{"formula": "bare W(110)", "case": "(1-ethyl-1,4-cyclohexadiene)(ethylbenzene)ruthenium adsorbed, 1.13 nm² cell", "xc": "r2SCAN+rVV10", "remark": "crowded by its periodic images; the adsorbed molecule has a nearly broken bond", "minimum Ru(molecule)–W(surface) distance [Å]": 2.51, "minimum C(molecule)–W(surface) distance [Å]": 2.24, "minimum H(molecule)–W(surface) distance [Å]": 1.92, "maximum fractional increase in the molecule's Ru-C bond length upon adsorption [%]": 66, "net molecular charge in the adsorbed state (Bader partitioning) [e]": -2.14}